DFT results

According to r2SCAN, Hf<sub>2</sub>CoZn [P4/mmm] has a Co spin moment magnitude (with SOC) of 1.57 Bohr magnetons.

According to r2SCAN, Cu<sub>5</sub>Au<sub>4</sub>Zn [C2/m] has an orbital-resolved DOS at E<sub>F</sub> for Cu 3d (eV⁻¹ per Cu atom) of 0.099, an orbital-resolved DOS at E<sub>F</sub> for Au 5d (eV⁻¹ per Au atom) of 0.096 and an orbital-resolved DOS at E<sub>F</sub> for Zn 3d (eV⁻¹ per Zn atom) of 0.006.

At the r2SCAN level, CaPtCuGa<sub>2</sub> [P4/nmm] shows a real permittivity ε′ at 633 nm of -13 and an ε<sub>2</sub> at 633 nm of 13.

At the r2SCAN level, Hf3ZrIr12 [P4/mmm] shows an orbital-resolved DOS at E<sub>F</sub> for Hf 5d (eV⁻¹ per Hf atom) of 0.28, an orbital-resolved DOS at E<sub>F</sub> for Zr 4d (eV⁻¹ per Zr atom) of 0.31 and an orbital-resolved DOS at E<sub>F</sub> for Ir 5d (eV⁻¹ per Ir atom) of 0.67.

According to r2SCAN + spin-orbit coupling, Hg3TeO6 [Ia-3] has a VB spin splitting of 0.00 meV, a valence-band linear Rashba/Dresselhaus spin-splitting coefficient of 0.00 eV Å, a conduction-band spin splitting of 0.00 meV and a linear spin-splitting coefficient of the conduction band of 0.00 eV Å.

At the r2SCAN+rVV10 level, Ag(BF<sub>4</sub>)<sub>2</sub> [C2/m] shows a d<sub>NN</sub>(B–F) of 1.36 Å and a d<sub>NN</sub>(Ag–F) of 2.07 Å.

According to r2SCAN, Sc<sub>4</sub>PS<sub>3</sub> [I4/mmm] has an occupation n_3d per Sc atom of 1.9, a normalized first moment of the occupied Sc 3d projected density of states about E<sub>F</sub> of -3.64 eV, an occupation n_3p per P atom of 4.1, a normalized first moment of the occupied P 3p projected density of states about E<sub>F</sub> of -3.73 eV, an occupation n_3p per S atom of 4.8 and a normalized first moment of the occupied S 3p projected density of states about E<sub>F</sub> of -5.51 eV.

At the r2SCAN level, Y<sub>5</sub>Ru<sub>2</sub>Au [I4/mcm] shows a Drude plasma energy ħΩ_p of 2.26 eV, a v<sub>F</sub>,rms of 2.53 ×10⁵ m/s, a product of resistivity and mean free path of 26.4 ×10⁻¹⁶ Ω m², a minimum plasma energy ħω_p of 1.86 eV, a maximum Drude plasma frequency of 2.44 eV and a resistivity × MFP along the best axis of 23.5 ×10⁻¹⁶ Ω m².